Calculated properties

At the SevenNet-0 (machine-learned potential) level, TiAgPtAl intermetallic (I-4m2) (remark: without LO-TO splitting) shows a highest Γ-point phonon frequency of 225 cm-1. At the r2SCAN level, RhCo<sub>3</sub>Ni<sub>2</sub>Cu<sub>6</sub> intermetallic (I4/mmm) (remark: without LO-TO splitting) shows a highest Γ-point phonon frequency of 266 cm-1. According to SevenNet-l3i5 (machine-learned potential), In<sub>3</sub>GaAl<sub>2</sub>As<sub>6</sub> (indium gallium aluminum arsenide) (Cm) (remark: without LO-TO splitting) has a highest Γ-point phonon frequency of 331 cm-1. According to MACE-MPA-0 (machine-learned potential), Ga<sub>2</sub>B<sub>3</sub>NP<sub>4</sub> (R3m) (remark: doubtful: it relaxed to a cell whose proportions differ from the given one's by over 8%; without LO-TO splitting) has a highest Γ-point phonon frequency of 838 cm-1.